Computed values

crystal  space group  case  functional  average DOS within approximately ±0.2 eV of the Fermi level [states/eV per atom]
hexagonal zirconium monoxide  -  (10-11) surface plane, 5.2 Å thick film  HSE12  0.317
ordered Hf<sub>0.5</sub>Ti<sub>0.5</sub>NbO<sub>4</sub>  Imm2  (010) surface plane, 10.1 Å thick film  r2SCAN+rVV10  0.349
InPt<sub>2</sub>Ba<sub>2</sub>  C2/c  (010) surface plane, 12.4 Å thick film  r²SCAN  0.506
Al<sub>3</sub>Ga<sub>2</sub>IrSc<sub>3</sub>  -  (10-10)-oriented film, approximately 12 Å thick, indexed in the ordered unit cell, with In on the outermost Ga sites  BEEF-vdW  0.778